DFT results

Calculations on orthorhombic ZrSe5 (space group No. 63) with r2SCAN+D3(BJ) yield a calculated band gap of 0.00 eV.
With HSE06+D3, we obtain for rhombohedral SnSr2I6 (space group No. 166) (pressure: 3 GPa) a calculated band gap of 2.46 eV.
With MACE-MPA-0 (machine-learned potential), we obtain for rhombohedral SnAu2Sc (space group No. 166) a formation energy of -0.57 eV/atom.
Calculations on tetragonal CuFe (space group No. 123) with DFT (PBEsol) yield a density of 8.790 g/cm³, a lattice constant a of 2.460 Å and a mean distance from the Cu site to its 12 nearest neighbours of 2.519 Å.
With RPA@r2SCAN, we obtain for tetragonal Al5Ni3Pt2 (space group No. 123) a formation energy of -0.74 eV/atom.
With r2SCAN meta-GGA, we obtain for beta-NbBiO4 (-0.5% isotropic strain within the (010) plane) an energy relative to the unstrained cell of 0.558 meV/atom and a mean in-plane stress, positive in tension of -0.956 GPa.
With r2SCAN meta-GGA, we obtain for trigonal Sn2CaBa3O9 (space group No. 164) a density of states within about 0.4 eV of the Fermi level of 0.817 states/eV per atom.
With evGW0@r2SCAN, we obtain for rhombohedral HgSnPb3Se5 (space group No. 160) a calculated smallest direct gap of 0.503 eV.
With r2SCAN meta-GGA, we obtain for Ba2TiOS3 (space group Immm) a transverse speed of sound in a polycrystal of 2.810 km/s and an elastic Debye temperature of 329.9 K.
Calculations on trigonal Sn2HfSSe5 (space group No. 156) (under uniaxial strain of +1.5% in the [1-100] direction, other dimensions fixed) with B1WC yield a calculated smallest direct gap of 1.834 eV.
Calculations on La2Pt8NiPd (space group P6/mmm) (+2% biaxial strain in the (10-10) plane) with r2SCAN meta-GGA yield a volume of 18.5 Å³/atom.
With SCAN, we obtain for orthorhombic SnCdPb2S4 (space group No. 25) a formation energy of -0.54 eV/atom.
With DFT (PBEsol), we obtain for rhombohedral ZnCdSeTe (space group No. 160) (remark: doubtful) a lattice constant c of 21.32 Å.
With r2SCAN+SOC, we obtain for Ta3Ru2CN4 (space group P3m1) a formation energy of -0.36 eV/atom.
Calculations on rhombohedral N (space group No. 167) (pressure: 1 GPa) with r2SCAN+D3(BJ) (remark: doubtful: the pseudopotential, basis or grid may have caused an error) yield a volume of 16.8 Å³/atom.
Calculations on orthorhombic Cr3GeP (space group No. 63) with MS-PBEl (remark: doubtful: it includes the strain energy of another functional's geometry) yield a formation energy of 0.12 eV/atom.